Compound; Case; Method; Remark; Reaction energy with each species adsorbed separately [eV]
CH2CHCH2* → CH2CHCH* + H* on Al/Rh-terminated RhAl(110) with 5.9 preadsorbed AlCl per nm²; lateral cell area: 1.01 nm²; rev-vdW-DF2; "not checked against measurements; an adsorbed state may be short-lived"; 1.00
reaction SiHF* → SiF* + H* on Si-terminated ZrSi2(021) (axes c < a < b); -; RPBE//rev-vdW-DF2; not checked against measurements; -0.57